Simulation summary

orthorhombic Gd₃O₄ (Pnma, No. 62) was studied in r²SCAN, where its formation energy equals -3.5 eV/atom.
Within r²SCAN, orthorhombic Ir₃TaO₈ (Immm, No. 71) is found to have a formation energy of -1.5 eV/atom.
Sr2Sc2O5 (Pbam) was studied in r²SCAN, where its formation energy equals -3.4 eV/atom.
monoclinic Ca₄AuSb₃ (Cc, No. 9) was studied in r²SCAN+rVV10, where its formation energy equals -1.1 eV/atom.
Within r²SCAN+rVV10, orthorhombic MnCuZnP₂ (Pnma, No. 62) is found to have a formation energy of -0.3 eV/atom.
hexagonal NbMn₄P₅ (P-6m2, No. 187) was studied in r²SCAN, where its formation energy equals -0.7 eV/atom.
Within r²SCAN, orthorhombic HfIrAl (Pnma, No. 62) is found to have a formation energy of -1.0 eV/atom.
rhombohedral Ti₈Si (R32, No. 155) was studied in r²SCAN, where its formation energy equals -0.1 eV/atom.
orthorhombic CsCuHfS₃ (Cmcm, No. 63) was studied in r²SCAN, where its formation energy equals -1.5 eV/atom.
hexagonal YFe₃Si₂ (P6₃/mmc, No. 194) was studied in r²SCAN, where its formation energy equals -0.5 eV/atom.
Sc3MgSi (Amm2) was studied in r²SCAN, where its formation energy equals -0.4 eV/atom.
tetragonal ZrSn₂O₄ (I4/mmm, No. 139) was studied in r²SCAN+rVV10, where its formation energy equals -2.4 eV/atom.
monoclinic HfMo₃O₆ (C2/m, No. 12) was studied in r²SCAN, where its formation energy equals -2.3 eV/atom.
Within r²SCAN, Ca3Ti3Cu4 (Amm2) is found to have a formation energy of 0.0 eV/atom.
triclinic Cu₂AgP₂ (P1, No. 1) was studied in r²SCAN+rVV10, where its formation energy equals -0.1 eV/atom.
Within r²SCAN+rVV10, tetragonal Al₂BiSb (P-4m2, No. 115) is found to have a formation energy of -0.1 eV/atom.